First-principles data

[PBE0-D3(BJ)/SMD//B3LYP-D4] acidic Si–O hydrolysis (cluster: Si(OSiH₃)₂Cl-OSiH₃, model for: SiO₂, etchant: aq. H₃O⁺), 3 further explicit waters, etchant at 1 mol/L, associative path (remark: this method missed its lab check; the change with temperature is unreliable; a lower path may exist; probably too high, as the hydronium must stay beside the bond): log10 of the pseudo-first-order Eyring rate constant per bond in s⁻¹ at 80 °C and 1 mol/L etchant = -6.3, log10 of the pseudo-first-order Eyring rate constant per bond in s⁻¹ at 160 °C and 1 mol/L etchant = -4.7
[r2SCAN] sapphire (Al₂O₃), Auᵢ center, net spin 0 μB at charge +5 and 1 μB at charge +4 (remark: the same atoms are lower as another defect; one charge is never the lowest (negative U); an unsure charge correction; one charge would lose its carrier to a band): mass-weighted atomic displacement between the relaxed +5 and +4 charge states = 1.51 amu^½ Å, maximum atomic displacement between charge states +5 and +4 = 0.17 Å
[RPBE//rev-vdW-DF2] the reaction Rh(C2H4)2(acac)(g) → Rh(s) + 17/4 C(s) + CO2(g) + 15/4 CH4(g), acac: acetylacetonate (remark: this method missed its lab check, putting depositions too far uphill): ΔE_elec of reaction = -3.81 eV, reaction free energy ΔG(T = 200 °C, pi = 1 bar for each gas) = -6.25 eV, reaction free energy ΔG(T = 300 °C, pi = 1 bar for each gas) = -6.71 eV, reaction free energy ΔG(T = 400 °C, pi = 1 bar for each gas) = -7.15 eV
[r2SCAN ΔSCF on r2SCAN+rVV10 geometries] clean Ir(111), surface Ir atom (bonded to 9 Ir, and to N of the adsorbate; level with the adsorbate-free surface's top heavy atom) beside intact adsorbed pyrrole, coverage 0.98 per nm² (remark: its lab check passed, but had no case like this): EB(Ir 4f7/2) (EF = 0, calibrated to one experimental line) = 60.66 eV, Ir 4f7/2 chemical shift referenced to the substrate's own Ir 4f7/2 line = -0.15 eV, initial-state term of ΔEB(Ir 4f7/2) relative to the substrate line = -0.25 eV, core-hole screening contribution to the Ir 4f7/2 BE shift relative to the substrate signal = 0.10 eV
[r2SCAN+rVV10//rev-vdW-DF2] H-transfer step from adsorbed CH₃NHC to the Co(0001) surface, CH₃NHC* → CH₃NC* + H* (remark: the same calculation in rev-vdW-DF2 missed its lab check): activation energy (Ea) relative to the adsorbed reactant state = 1.14 eV
[r2SCAN+rVV10] a 4-atom W cluster on monolayer MoTe2, unreacted with the surface (remark: this method missed its lab check; rests on an intact structure that is metastable against reacting with the surface): energy of the heaped or upright form less the flat-lying form = -0.83 eV
[PBE0-D3(BJ)] gas-phase reaction Ga(NMe2)(OH)2 → Ga(OH)2 + NMe2 (remark: not checked against measurements): BDE_298 = 287.6 kJ/mol, reaction entropy change at 298 K, 1 bar = 177 J/(mol K)
[r2SCAN] W [Im3̄m], under a constant hydrostatic tension of 2 GPa, in tension along [111], other stresses relaxed, stress and strain counted from the hydrostatic state: true tensile stress σ at ε = 1% = 3.85 GPa, true tensile stress σ at ε = 2.5% = 8.81 GPa, true tensile stress σ at ε = 5% = 15.5 GPa, true tensile stress σ at ε = 7.5% = 21.3 GPa, true tensile stress σ at ε = 10% = 25.3 GPa, true tensile stress σ at ε = 12.5% = 29.2 GPa